DFT results

With vdW-DF-cx, we obtain for a neutral Ge-on-Si antisite in Hf4GeSi in I422 (24-atom cell, from the pure elements) (remark: doubtful: it includes the strain energy of another functional's geometry) a formation enthalpy of 0.19 eV. Calculations on Al3Pt2Sr2 in C2/m with HSE06 yield a density of electronic states g(E) within roughly 0.4 eV on either side of the Fermi level of 0.327 states/eV per atom, a GH of 41.27 GPa, a Hill Young's modulus EH of 104.0 GPa, an isotropic Poisson ratio (VRH) of 0.260, a longitudinal wave speed cL in a polycrystal of 4.301 km s⁻¹ and a transverse sound velocity vt of the polycrystalline aggregate of 2.448 km s⁻¹. Calculations on Ga2HfNi4Sb2Zr3 in C2 with PBEsol (remark: doubtful: two programs disagree under PBEsol) yield a hole effective mass mh* harmonically averaged over directions of 0.977 m_e. Calculations on Ni3Cu7 in C2/m with LDA yield a calculated energy band gap of 0.00 eV. With r2SCAN+SOC, we obtain for a substitutional antimony impurity at the tungsten site (Sb_{W}) in MoNbS8W2 in Imm2 (1 out of 4) a density of electronic states g(E) within roughly 0.4 eV on either side of the Fermi level of 0.343 states/eV per atom. Calculations on ClH2La in R-3m with r2SCAN+D3(BJ) yield an average electron effective mass of 2.57 m_e. Calculations on a neutral bromine vacancy defect (Vac_{Br}) (next to 1 Ca and 2 Hg) in Br6Ca2Hg in C2/m (27 atoms/cell) with r2SCAN+D3(BJ) yield a mean radial shift ⟨Δr⟩ of the defect's first neighbours (negative if inward) of 0.185 Å and a greatest distance moved by any host atom of 0.249 Å. Calculations on a substitutional silicon impurity at the aluminum site (Si_{Al}) (14-fold site) in Al2Fe in Fd-3m (1 out of 16) with AM05+SOC yield a density of electronic states g(E) within roughly 0.4 eV on either side of the Fermi level of 0.656 states/eV per atom, a M_tot per cell of 0.011 μB and a maximum atom-resolved spin moment of 0.030 μB. Calculations on Ca3WN3 in P63/m with PBEsol yield a lowest zone-centre optic mode frequency (negative when imaginary) of 88.08 1/cm. With BEEF-vdW, we obtain for the (001) surface of Y3Co in Pnma (12.3 Å film) (remark: doubtful: it includes the strain energy of another functional's geometry) a γ_surf of 1.20 J/m². With HSE06, we obtain for a neutral vanadium-on-manganese antisite defect in MnTiV2 in Immm (36-site supercell, all Δμ = 0 relative to the elemental phases) (remark: doubtful: it includes the strain energy of another functional's geometry) a formation enthalpy of -0.53 eV. With mBEEF, we obtain for a substitutional tellurium impurity at the sulfur site (Te_{S}) in LiYbS2 (lithium ytterbium sulfide) in R-3m (1 out of 14) (remark: doubtful: it includes the strain energy of another functional's geometry) a substitution energy of 1.91 eV. Calculations on the (100) surface of BaCo2Ge2 in I4/mmm (thickness t = 9.9 Å) with PBEsol yield an average nearest-neighbor distance of 2.462 Å, a distance between the top and bottom atomic planes of the slab of 8.360 Å and a minimum atomic pair distance r_min of 2.195 Å. With r2SCAN, we obtain for HfMo6Ti7 in Pm a mass density of 7.876 g/cc, an average nearest-neighbor distance of 2.704 Å, a lattice parameter along the a axis of 7.105 Å, a b lattice parameter of 4.465 Å, a c-axis lattice parameter of 7.775 Å and a β angle of the conventional unit cell of 111.4 degrees. With PET-OMAD-S (machine-learned potential), we obtain for Al2As3In3NSb in Cm an incompressibility of 61 GPa. Calculations on molybdenum at a substitutional site (Mo_{Se}) in trigonal selenium in P3121 (5.56% Mo-doped) with BEEF-vdW yield a M_tot per cell of 1.995 μB and a maximum atom-resolved spin moment of 1.341 μB. With r2SCAN, we obtain for the (100) surface of TiNb4 in C2/m (13.4 Å film) an electron work function of 3.62 eV. With HISS, we obtain for a (11-20) slab of RbRuF6 (rubidium hexafluororuthenate(V)) (with a thickness of about 8 Å) an electron affinity (EA) of 6.22 eV. Calculations on BaGePd2 in R-3m with MS1 (remark: doubtful: it includes the strain energy of another functional's geometry) yield a formation enthalpy of -0.70 eV atom⁻¹. With PET-OMat-S (machine-learned potential), we obtain for the (001) surface of SrIrIn2Ga2 in Pmma (21.8 Å film) a γ_surf of 0.57 J/m². With r2SCAN+SOC, we obtain for Al2CuGaIr2Ti3 in Amm2 a density of electronic states g(E) within roughly 0.2 eV on either side of the Fermi level of 0.424 states/eV per atom. With r2SCAN, we obtain for PbRhSc3SiY3 in P-6 (remark: doubtful: the average over energy may be far from the value at the Fermi level itself, and can even change the other way) a density of electronic states g(E) within roughly 0.4 eV on either side of the Fermi level of 1.004 states/eV per atom. Calculations on MoNb2Se4Te2 in P3m1 with r2SCAN+rVV10 (remark: doubtful: it includes the strain energy of another functional's geometry) yield a formation enthalpy of -0.73 eV atom⁻¹. With r2SCAN, we obtain for the (11-20) surface of BiFrZn in P-6m2 (thickness t = 7.0 Å) an average nearest-neighbor distance of 3.045 Å, a distance between the top and bottom atomic planes of the slab of 5.311 Å and a minimum atomic pair distance r_min of 2.585 Å.